Simulation summary

| compound | symmetry | theory | remark | alloy formation enthalpy from the Pmm2 parent compounds Nb$_{3}$AlCN$_{3}$ and Ta$_{3}$AlCN$_{3}$ [meV/atom] |
|---|---|---|---|---|
| TaNb$_{2}$AlCN$_{3}$ | #25 | r²SCAN | doubtful: the cell and its end members may not have kept one structure | 10.93 |